First-principles data

compound; symmetry; method; calculated electronic band gap Eg with SOC included [eV]
LiAlW4Si7N16; R3m; HSE06; 2.42